langasite-type Ca3Al3NbSi2O14 / r2SCAN shifted to the HSE06 gap / onset of direct absorption at 1 per μm 5.68 eV / computed onset above band gap 0.09 eV / onset of direct absorption at 10 per μm 5.68 eV / direct absorption at 589 nm 0.00 per μm / efficiency of an ideal solar cell 0.5 μm thick by direct absorption 0.0 %